{"formula": "gaseous HfF4(thf)", "case": "name: tetrafluoro(tetrahydrofuran)hafnium", "xc": "ωB97M-V//ωB97X-D3(BJ)", "change in the cation's energy on relaxing from the neutral's geometry (the cation is in loosely held pieces) [eV]": -1.03}
{"formula": "GeSi₃", "sg": "P4̄m2", "case": "platinum atom occupying a silicon lattice site, an ordered alloy, on the 1c site with 4 Si neighbours at a mean 2.36 Å", "xc": "DFT (r2SCAN)", "remark": "may be far off, from a poor partition", "Bader charge of the Pt atom (defect charge +2) [e]": -1.64, "Bader charge of the Pt atom (defect charge +1) [e]": -1.75, "Bader charge of the Pt atom (defect charge 0) [e]": -1.87, "Bader charge of the Pt atom (defect charge -1) [e]": -1.97}
{"formula": "pristine W(110)", "case": "(cyclopentadienyl)tris(dimethylamido)hafnium adsorbed, 1.13 nm² cell", "xc": "optB88-vdW//r2SCAN+rVV10", "remark": "not checked against measurements; crowded by its periodic images; the adsorbed molecule has a nearly broken bond", "molecular adsorption energy (negative if bound) [eV]": -3.18}
{"formula": "Ge dangling bond backed by two Ge atoms and one Si atom near the interface of SiO₂ on Si₀.₂₅Ge₀.₇₅(001) at its own lattice constant", "case": "0.5 Å into the Si0.25Ge0.75 from interface 2", "xc": "hybrid DFT (HSE06)", "remark": "one site in one model; this method failed its lab check on Si and SiC", "transition level above valence band of Si0.25Ge0.75 (0/-1) [eV]": 0.34}
{"formula": "lone gallium atom on a free-standing one-layer 1T-SnS₂ membrane with two S vacancies, one in each face and as near each other as possible", "case": "at the transition state for passing through", "xc": "r2SCAN+rVV10", "distance from the sheet's mid-plane [Å]": 0.84, "Bader charge of Ga [e]": 0.27, "Hirshfeld moment of Ga [μB]": 0.00, "net spin moment [μB]": 1, "shortest Ga-Sn distance [Å]": 2.52, "deformation energy of the sheet [eV]": 1.61}
{"formula": "C15 HfW₂", "xc": "DFT (r2SCAN)", "lattice constant a [Å]": 7.586, "observed": "a = 7.556 Å (MgCu2 type)"}
{"formula": "amorphous SiO₂ with a surface OH density of 4.1 nm⁻²", "case": "C atom (in C4H12NSi; bonded to 2 H, N and C; one of 2 alike) of the adsorbed product of the step O-H* + SiH2(NEt2)2 → O-SiH2(NEt2)* + HNEt2, coverage 0.69 per nm²", "xc": "HSE06 ΔSCF on r2SCAN+rVV10 geometries", "remark": "its lab check passed, but had no case like this; one small patch, and a learned potential made the glass; the surface is metastable, as it has a lower form; the product may have lower forms", "core-level C 1s binding energy (from the vacuum level of the adsorbate-free surface, calibrated to one measured line) [eV]": 291.18}
{"formula": "indium gallium oxide (amorphous, 1 In per 5 Ga)", "case": "Ga atom (bonded to 4 O at 1.83 to 1.88 Å) (the lower in coupling of 2 such), defect-free, quenched sample 1", "xc": "r2SCAN with semicore states", "remark": "such values missed their lab check; a learned potential made the glass; the sign means little, as η is near 1", "quadrupole coupling C_Q of ⁷¹Ga [MHz]": 7.7}
{"formula": "amorphous oxide with a metal composition of In:Ga:Zn = 4:2:3", "case": "In atom (bonded to 5 O; 3.70 Å from the defect) at an O vacancy holding one H (charge +1; as H on metal; the missing O was bonded to 1 In, 1 Ga and 2 Zn; nearest metals Zn at 1.8 Å, Zn at 2.1 Å, In at 2.5 Å, Ga at 2.9 Å and Zn at 3.4 Å)", "xc": "HSE06 on r2SCAN geometries", "remark": "such values missed their lab check, which had only other elements; a learned potential made the glass; the sign means little, as η is near 1", "quadrupole coupling C_Q of ¹¹⁵In [MHz]": 156}
{"formula": "WF₆ on unpassivated, bare Co(0001)", "case": "coverage 1.19 per nm², intact", "xc": "rev-vdW-DF2", "remark": "the same calculation in r2SCAN+rVV10 missed its lab check; partly dissociated, with a bond stretched by over 18%", "adsorption energy (negative if bound) [eV]": -0.26}
{"formula": "cubic yttria", "case": "silicon atom occupying an oxygen lattice site", "xc": "hybrid DFT (HSE06)", "emission width at 300 K (hole capture at charge +3) [eV]": 0.60}
{"formula": "wurtzite GaN", "sg": "P63mc", "case": "Mo on Ga's site, charge +3, no free-carrier scattering, 1e20 defects/cm³, averaged over directions", "xc": "PBEsol (partly with r2SCAN force constants) + T-matrix and Boltzmann transport", "remark": "the same calculation in r2SCAN missed its lab check on dopants that give free carriers; the defect's scattering is probably a little low; from a small supercell, whose images affect the defect strongly", "lattice thermal conductivity at 300 K (free paths limited by boundaries to 20 nm) [W/(m K)]": 14.4, "lattice thermal conductivity at 300 K (free paths limited by boundaries to 100 nm) [W/(m K)]": 30.0, "lattice thermal conductivity at 300 K (free paths limited by boundaries to 1000 nm) [W/(m K)]": 60.9}
{"formula": "amorphous InGaZnO4 of low density (5.53 g/cm³)", "case": "O atom (bonded to 2 In and 1 Zn; 3.16 Å from the defect) at an O vacancy holding two H (charge 0; as two H on metals; the missing O was bonded to 3 In and 1 Ga; nearest metals Ga at 1.9 Å, In at 2.3 Å, In at 2.4 Å, In at 2.8 Å and In at 3.6 Å)", "xc": "HSE06 on r2SCAN geometries", "remark": "such values missed their lab check; a learned potential made the glass; includes a lasting rearrangement of the glass", "quadrupole coupling C_Q of ¹⁷O [MHz]": 5.67}
{"formula": "OH-terminated amorphous Al₂O₃ (7.2 OH nm⁻²)", "case": "H2 adsorbed on a full inhibitor layer of iodoethane (bound by EtI + H* → C2H5* + HI; 4.5 per nm²), 1.11 nm² cell", "xc": "HSE06-D3(BJ)//r2SCAN+rVV10", "remark": "r2SCAN+rVV10 missed its lab check on layers' densities and losses; one patch of a glass that a learned potential made; the slab has a lower form", "molecular adsorption energy (negative if bound) [eV]": -0.14}
{"formula": "reaction H2* → 2 H* on Ni/Si-terminated NiSi(111) precovered with 2.6 Si per nm²", "case": "1.16 nm² cell", "xc": "r2SCAN+rVV10//rev-vdW-DF2", "remark": "not checked against measurements", "reaction energy (each species adsorbed separately) [eV]": -0.83}
{"formula": "amorphous indium gallium oxide (2:1 In:Ga) with one O replaced by N", "case": "charge +1, as N bonded to an O, with O bonded to In at 2.16 Å, In at 2.26 Å, In at 2.27 Å, and N bonded to Ga at 1.92 Å, In at 2.13 Å, In at 2.22 Å", "xc": "DFT (r2SCAN)", "remark": "a learned potential made the glass", "O-N bond length [Å]": 1.584, "highest harmonic wavenumber of the defect's atoms, with the host held [cm-1]": 735, "Bader charge of that O [e]": -0.91, "Bader charge of that N [e]": -0.94}
{"formula": "a Si dangling bond (backed by two Si and one O) near the interface of HfSiO4 on Si(001)", "case": "0.6 Å into the Si from interface 2, the lower (001) face of Si against HfSiO4, total charge 0, reaction: Si-H → bare Si + H in a nearby bond", "xc": "RPBE + transition-state theory with a kT/h prefactor", "remark": "one path at one site in one model; the products have a lower arrangement; the same calculation in HSE06 missed its lab check", "log10 of the zero-point-corrected reverse rate per second (at 125 °C)": 7.7, "log10 of the zero-point-corrected reverse rate per second (at 400 °C)": 10.1}
{"formula": "Si₂H₆* → SiH₃SiH₂* + H* on Ru/Si-terminated RuSi(110) with the CsCl structure", "xc": "harmonic transition-state theory on optB88-vdW//rev-vdW-DF2", "remark": "the same calculation in rev-vdW-DF2 missed its lab check on barriers; a bond is so stretched that an adsorbate may be little more than its pieces; it probably has a faster way to split", "log10 of the backward rate constant in s⁻¹ (300 °C, per site at unit coverages)": 10.2}
{"formula": "SiGe (space group F-43m) doped with 2.2×10²⁰ cm⁻³ N occupying 0.926% of the Si sublattice", "case": "ordered alloy, periodic array of neutral dopants, at the undoped r2SCAN lattice, no spin-orbit coupling", "xc": "LAK on r2SCAN geometries", "remark": "not checked against measurements", "energy of the conduction valley at L relative to the band edge (undoped host) [eV]": 0.451}
{"formula": "amorphous oxide with a metal composition of In:Ga:Zn = 10:1:1", "case": "Zn atom (bonded to 4 O; to 5 O without the defect; 3.96 Å from the defect) at an O vacancy (charge 0; the missing O was bonded to 2 In and 1 Ga; nearest metals In at 1.7 Å, In at 1.8 Å, Ga at 2.2 Å, In at 3.6 Å and Zn at 3.8 Å)", "xc": "DFT (r2SCAN)", "remark": "such values missed their lab check; a learned potential made the glass; it may ionize in a larger cell", "quadrupole coupling C_Q of ⁶⁷Zn [MHz]": 31.2, "field-gradient asymmetry η": 0.42}
{"formula": "4H-silicon carbide", "case": "boron atom occupying a carbon lattice site, 4H polytype, quasi-cubic (k) C site, neutral, 1 unpaired electron, 1e20 defects/cm³", "xc": "r2SCAN + T-matrix and Boltzmann transport", "remark": "this method missed its lab check; leaves out scattering by the defect's spin or reorientation; rough, as its electronic state depends on the k-points; the force constants are rough", "mean phonon-defect scattering rate from the mass change alone (2 THz) [ns⁻¹]": 0.00013, "mean phonon-defect scattering rate from the mass change alone (3 THz) [ns⁻¹]": 0.00065, "mean phonon-defect scattering rate from the mass change alone (4 THz) [ns⁻¹]": 0.0021, "mean phonon-defect scattering rate from the mass change alone (6 THz) [ns⁻¹]": 0.012, "mean phonon-defect scattering rate from the mass change alone (8 THz) [ns⁻¹]": 0.047, "mean phonon-defect scattering rate from the mass change alone (12 THz) [ns⁻¹]": 0.080}
{"formula": "free pair of neutral silver and barium atoms", "case": "lowest electronic state found, relative to the separate atoms", "xc": "scalar-relativistic r2SCAN", "remark": "not checked against measurements", "interaction energy (0.35 Å apart) [eV]": 9487.4, "interaction energy (0.4 Å apart) [eV]": 6612.8, "interaction energy (0.45 Å apart) [eV]": 4776.5, "interaction energy (0.5 Å apart) [eV]": 3524.9, "interaction energy (0.6 Å apart) [eV]": 1973.9, "interaction energy (0.7 Å apart) [eV]": 1151.2}
{"formula": "monoclinic HfO₂(001) slab supported on non-crystalline SiO₂", "case": "O atom (bonded to 4 Hf at 2.09 to 2.44 Å; 2.7 Å from the defect's centre; 2.5 Å into the monoclinic HfO2 from the interface) at an O vacancy (charge -2; 1.8 Å into the monoclinic HfO2 from the interface) in a stack", "xc": "r2SCAN ΔSCF on HSE06 geometries", "remark": "atoms' shifts narrowly missed their lab check; one small model of the interface", "core-level O 1s binding-energy shift (relative to the same atom without the defect) [eV]": -0.39}
{"formula": "Ir3Si4", "sg": "Pnma", "xc": "rev-vdW-DF2", "shortest Ir-Ir distance [Å]": 2.918, "shortest Ir-Si distance [Å]": 2.325, "shortest Si-Si distance [Å]": 2.628}
{"formula": "B in place of one N atom 4.3 Å below the TiN(100) surface", "xc": "r2SCAN+rVV10 on rescaled rev-vdW-DF2 geometries", "remark": "the same calculation in rev-vdW-DF2 missed its lab check on pure metals", "substitution energy (B taken from gaseous BH3 minus 3/2 H2, N returned to gaseous NH3 minus 3/2 H2) [eV]": 0.73}
{"formula": "m-zirconium dioxide", "case": "rhodium atom occupying a zirconium lattice site, net spin 1 μB at charge -4 and 0 μB at charge -5, in a metastable form at charge -5", "xc": "DFT (r2SCAN)", "remark": "one charge is never the lowest (negative U); it has rearranged away from the named sites; one vibration describes it poorly; one charge would lose its carrier to a band; such barriers missed their lab check, and real ones can be far lower", "classical capture barrier from the configuration-coordinate curves (electron capture at charge -4) [eV]": 0.59}
{"formula": "gaseous Co(tmeda)Cl2", "case": "10 Pa in 100 Pa of N2, tmeda: tetramethylethylenediamine", "xc": "unimolecular rate theory on ωB97M-V//PBE0-D3(BJ)", "remark": "this method missed its lab check on main-group rates; unsure, as CCSD(T) disagrees", "log10 of an upper bound on the total one-step unimolecular decomposition rate in s⁻¹ (100 °C)": -11.1, "log10 of an upper bound on the total one-step unimolecular decomposition rate in s⁻¹ (200 °C)": -4.8, "log10 of an upper bound on the total one-step unimolecular decomposition rate in s⁻¹ (300 °C)": -0.8, "log10 of an upper bound on the total one-step unimolecular decomposition rate in s⁻¹ (400 °C)": 2.1, "temperature at which an upper bound on the total one-step unimolecular decomposition rate reaches 0.01 s⁻¹ [°C]": 265}
{"formula": "dissociation of adsorbed PF₃ into adsorbed PF₂ and F on Ir(111)", "xc": "rev-vdW-DF2", "remark": "this method missed its lab check", "activation barrier from the adsorbed reactant [eV]": 1.34, "energy of the transition state relative to the gas-phase reactant [eV]": -0.62}
{"formula": "the reaction RuHCl3* → RuCl3* + H* on Al-terminated RuAl(100)", "xc": "harmonic transition-state theory on RPBE//rev-vdW-DF2", "log10 of the forward rate constant in s⁻¹ (200 °C)": 0.5, "log10 of the forward rate constant in s⁻¹ (300 °C)": 2.8, "log10 of the forward rate constant in s⁻¹ (400 °C)": 4.5}
{"formula": "interstitial Mo in organosilicate glass (SiCOH) with a CH3/Si ratio of 2/3", "case": "charge 0, mean over cells", "xc": "DFT (r2SCAN)", "remark": "the glass is a bond-switching model; a saddle is unconfirmed", "Bader charge of Mo (at the transition state of migration) [e]": 0.38, "net spin moment (at the transition state of migration) [μB]": 4, "distance from Mo to its nearest atom (at the transition state of migration) [Å]": 1.92, "strain energy of the glass (at the transition state of migration) [eV]": 0.80}
{"formula": "Si substituting for Mo at the asymmetric 60° grain boundary (-9 3 4)/(-5 -1 20) in C11b MoSi2", "case": "lowest arrangement found, 1.66 antisite atoms per nm²", "xc": "r2SCAN + Landauer transport", "remark": "this method missed its lab check on pure metals' clean boundaries; sensitive to the cell, as the crystal has few channels", "specific resistance [fΩ m²]": 77.1, "mean electron reflection probability (incident from the (-9 3 4) grain) [%]": 90.0, "mean electron reflection probability (incident from the (-5 -1 20) grain) [%]": 91.5, "Landauer conductance per area [×10¹⁵ S/m²]": 0.01177}
{"formula": "bond-cleaving attack of water, assisted by H₃PO₄, on the Si–O bond of the SiON cluster model SiF₃-OSi(NH₂)₃ in the aqueous phase", "case": "3 further explicit waters, etchant at 1 mol/L, an alternative to the lowest path found, associative path", "xc": "ωB97M-V/C-PCM//B3LYP-D4", "remark": "this method missed its lab check; rough, as a constrained structure stands in for a saddle", "Gibbs energy barrier at 25 °C (largest rise from the reactants or any minimum reached first) [kJ/mol]": 43.7}